NiWSe₄ (P2/c) by HISS -> V/N 19 Å³ per atom
C2H3AgClN (P21/m), at 3 GPa by DSH -> calculated min. direct gap 5.815 eV
CoCu2 (P-3m1), +1.5% biaxial strain in the (0001) plane by PBEsol -> orbital moment m_orb of the most strongly magnetic element 0.072 Bohr magnetons, ΔE vs. the undeformed cell 5.622 meV/atom, mean biaxial stress (tension positive) 5.372 GPa
Ba₂SnSeS₆ (Pmn2₁) by PBEsol -> CBM effective mass 1.07 m_e